crystal & symmetry & case & functional & remark & result \\
\hline
wurtzite GaN & P63mc & Mn on Ga's site next to a vacancy of Ga, charge -3, spin 2, about Cs symmetry, nucleus: Mn with 4 N at 1.83 to 2.07 Å, part of the defect and with the most spin & r2SCAN on HSE06 geometries & transition-metal guests' couplings missed their lab check; may be spin-contaminated; the orbital term is left out, and may be large & isotropic ⁵⁵Mn hyperfine coupling a -69.6 MHz; axial ⁵⁵Mn hyperfine coupling b (A∥ = a + 2b) -20.2 MHz \\
CO adsorbed on the clean TiC(100) surface & - & coverage 0.82 per nm², intact & r2SCAN+rVV10 & - & deformation energy of the surface 0.63 eV; deformation energy of the adsorbate 0.14 eV; interaction energy of the deformed adsorbate and surface -2.43 eV; nonlocal dispersion term of the adsorption energy -0.13 eV; zero-point energy change on adsorption 0.10 eV; highest harmonic wavenumber of the adsorbate 2076 cm-1 \\
bixbyite In2O3 & Ia-3 & Mg on In's site next to Sn on In's site, charge +1, spin 1/2, on the In site with 6 O at a mean 2.18 Å and the In site with 6 O at a mean 2.19 Å, about C1 symmetry, nucleus: Mg with 6 O at 2.09 to 2.24 Å, part of the defect, 2.09 Å from the atom with the most spin & r2SCAN on HSE06 geometries & the isotropic part lacks core polarization & isotropic ²⁵Mg hyperfine coupling a 3.56 MHz; axial ²⁵Mg hyperfine coupling b (A∥ = a + 2b) -0.17 MHz \\
Sc–N bond cleavage in Sc(OH)F(H$_2$O)-NHSc(OH)$_2$(H$_2$O) (a cluster model of ScN) by OH⁻ in aqueous solution & - & 3 further explicit waters, etchant at 1 mol/L, hydrolysis & r2SCAN-D4/SMD//B3LYP-D4 & this method missed its lab check; the change with temperature is unreliable; the metal has fewer neighbors than in many solids, so may react far more easily than its film; the metal may hold too few waters; ωB97M-V's barriers on metals are below measured ones; forms with a further bridge, which can be much lower, were left out & log10 of the Eyring rate per bond in s⁻¹ (80 °C, 1 mol/L of etchant) 6.6 \\